Simulation summary

| Compound | Symmetry | System | Method | Result |
|---|---|---|---|---|
| Lu$_{2}$TeS | R$\bar{3}$m | - | r2SCAN | unit-cell parameter a 3.986 Å; c-axis length 20.17 Å; density 9.146 g/cm^3; average nearest-neighbour interatomic distance 2.762 Å; shortest Lu nearest-neighbor distance 2.661 Å |
| C$_{3}$H$_{12}$AlN | R3m | 3 GPa | DD-RSH-CAM | calculated electronic band gap 8.8 eV |